DFT results

[optB88-vdW] trigonal ordered Sn0.25Si0.5Ge0.25 (P3m1) (remark: doubtful): density of states within about 0.4 eV of the Fermi energy = 0.078 states/eV per atom